First-principles data

Formula	Case	Theory	Remark	Result
near-interface As vacancy at Al2O3 on cation-terminated In0.5Ga0.5As(001)	4.8 Å deep in In0.5Ga0.5As from its bottom cation-terminated (001) interface with Al2O3 (interface 2), site with 2 Ga and 2 In nearest neighbors	HISS	one site in one model; one charge is only metastable; the defect moves or rebonds away from this site; not converged with the cell's size; the same calculation in HSE06 missed its lab check	transition level above valence band of In0.5Ga0.5As (-1/-3) 1.26 eV
Rh(PF3)2 adsorbed on Rh(211)	-	rev-vdW-DF2	this method missed its lab check; some starts fell apart, so it may be short-lived	formation energy (against Rh(s), HF(g), PH3(g) and H2(g)) -5.91 eV
non-crystalline In-Zn oxide of metal composition In:Zn = 1:5	H atom (neighbours Zn at 1.61 Å (which has 3 O), Zn at 1.70 Å (3 O); nearest O at 2.33 and 2.42 Å) at interstitial H (charge -1; as H on metal; nearest metals Zn at 1.6 Å, Zn at 1.7 Å, Zn at 2.7 Å, Zn at 2.8 Å and In at 2.8 Å)	HSE06 on r²SCAN geometries	such values missed their lab check, which had only other elements; a learned potential made the glass; usually not the lowest form at this charge	quadrupole coupling C_Q of ²H 0.051 MHz; field-gradient asymmetry η 0.83
Cl-passivated 2×1 Si(100) surface with each dimer atom capped by a single Cl	one impact of a neutral 50 eV Ar atom, incident at 55° from the normal, on a line that passes 1.76 Å from Cl 1.9 Å above the top and 0.50 Å from Cl 1.9 Å above the top, slab at 0 K	r²SCAN molecular dynamics	not checked against measurements; one trajectory, not a mean	kinetic energy of the reflected Ar 7.57 eV; share of its energy that the reflected Ar keeps 15.1 %; exit angle of the reflected Ar (from the normal) 48 degrees; scattering angle of the reflected Ar (from its incident direction) 79 degrees